With HSE06+D3(BJ), we obtain for C8H8BrNO2 (P21) (external pressure of 4 GPa) a calculated direct gap E_g,dir of 3.494 eV.
With DFT-r2SCAN, we obtain for Hg4CdMgS6 (Cm) (under uniaxial strain of +1.6% in the [100] direction, other dimensions fixed) a calculated direct gap E_g,dir of 0.718 eV.
With HSE06+D3(BJ), we obtain for ordered Hf0.2Ti0.8S2 (P-3m1) (biaxial ε_∥ = +1.5%, (0001) plane) a calculated direct gap E_g,dir of 1.163 eV.
Calculations on MoAl2O6 (P-31m) with DFT (LDA) yield a calculated direct gap E_g,dir of 2.280 eV.
Calculations on wolframite indium tantalate (P2/c) (under uniaxial strain of -3% in the [100] direction, other dimensions fixed) with HSE06@PBE yield a calculated direct gap E_g,dir of 5.782 eV.
Calculations on MgBe2Zn2S5 (R3m) with GAM yield a calculated direct gap E_g,dir of 3.256 eV.
Calculations on Hg3PbTe4 (R3m) with DFT-r2SCAN yield a calculated direct gap E_g,dir of 0.276 eV.
With evGW@r2SCAN, we obtain for AgInSrSSe2 (Cmcm) a calculated direct gap E_g,dir of 1.389 eV.
Calculations on VTiO3 (R3c) with r2SCAN+rVV10 yield a calculated direct gap E_g,dir of 0.835 eV.
Calculations on CdHgZn2S4 (Pm) (on the lattice of CdHgZn2Se4) with evGW@r2SCAN yield a calculated direct gap E_g,dir of 1.809 eV.
With DFT-HSE06, we obtain for AlInCaSe4 (I-4) (biaxially strained by +2% in the (100) plane, cell otherwise fixed) a calculated direct gap E_g,dir of 3.191 eV, an E(ε) − E(0) of 3.629 meV atom⁻¹ and a mean in-plane normal stress in the tension-positive convention of 0.974 GPa.
With optB86b-vdW, we obtain for K2UO4 (I4/mmm) (+3% biaxial strain in the (100) plane) a calculated direct gap E_g,dir of 2.070 eV.
Calculations on ordered Mg0.125Hg0.5Zn0.375Se (P3m1) with GW (G0W0 from r2SCAN) yield a calculated direct gap E_g,dir of 0.691 eV.
With DFT-HSE06, we obtain for PbSbSe2I (C2/m) a calculated direct gap E_g,dir of 1.550 eV.
Calculations on ordered Hf0.75Zr0.25O2 (I-42m) with DFT (LDA) yield a calculated direct gap E_g,dir of 4.399 eV.
Calculations on C14H6Mn2O6 (P-1) (external pressure of 1.5 GPa) with HLE17 yield a calculated direct gap E_g,dir of 2.708 eV.
With GW (G0W0 from r2SCAN), we obtain for cadmium aluminate (P-42m) a calculated direct gap E_g,dir of 4.905 eV.
Calculations on ordered Cd0.5Hg0.5S (R3m) (biaxially strained by +1.5% in the (10-10) plane, cell otherwise fixed) with ωB97X yield a calculated direct gap E_g,dir of 5.339 eV.
With DD-PBE0, we obtain for Ag2POF5 (Imm2) a calculated direct gap E_g,dir of 6.404 eV.
Calculations on LaY3Hf4O14 (R-3m) (-1.5% biaxial strain in the (0001) plane, other dimensions held) with TPSSh yield a calculated direct gap E_g,dir of 4.575 eV.
Calculations on PbIn2Cl2Br2 (C2/m) (biaxial ε_∥ = +2.4%, (001) plane) with DD-r2SCANH yield a calculated direct gap E_g,dir of 3.007 eV.
Calculations on C14H8Hg2I4S6 (P-1) (biaxial ε_∥ = +1.5%, (001) plane) with HSE06+D3 yield a calculated direct gap E_g,dir of 2.756 eV, an E(ε) − E(0) of -0.030 meV atom⁻¹ and a mean in-plane normal stress in the tension-positive convention of 0.146 GPa.
With DFT-HSE06, we obtain for Ni2Se3 (Cmcm) (in the Pd2Se3 lattice) a calculated direct gap E_g,dir of 1.521 eV and a median energy of optical excitations of 3.495 eV.
With QSGW, we obtain for CdBa2SeO6 (Fm-3m) (in the Ba2MgSeO6 lattice) a calculated direct gap E_g,dir of 3.385 eV and a median energy of optical excitations of 12.40 eV.
With HSE06+D3, we obtain for thiourea (P21/c) a calculated direct gap E_g,dir of 5.644 eV and an orientationally averaged effective hole mass (harmonic average) of 2.867 m0.
Calculations on Ag5FCl4 (I4/mmm) (in the Ag5FBr4 lattice) with DFT-r2SCAN yield a calculated direct gap E_g,dir of 1.511 eV.
Calculations on SnPb5Se6 (P-3m1) (biaxial ε_∥ = +3%, (11-20) plane) with B3LYP yield a calculated direct gap E_g,dir of 1.126 eV.
Calculations on germanium diselenide (P41212) with DFT-r2SCAN yield a calculated direct gap E_g,dir of 1.833 eV. Experimentally, GeSe2 (P21/c) has a band gap of 2.5 eV (crystalline).
With DFT-HSE06, we obtain for ordered PbS0.5Te0.5 (R3m) (biaxial ε_∥ = +1%, (0001) plane) a calculated direct gap E_g,dir of 1.017 eV.
With optB88-vdW, we obtain for Ag2PbS2 (I41/amd) a calculated direct gap E_g,dir of 1.208 eV.
With DFT-HSE06, we obtain for AlScLu2O6 (C2/m) a calculated direct gap E_g,dir of 5.547 eV and an orientationally averaged effective hole mass (harmonic average) of 1.174 m0.
With DFT-HSE06, we obtain for Ge3STe2 (Cm) a calculated direct gap E_g,dir of 1.040 eV.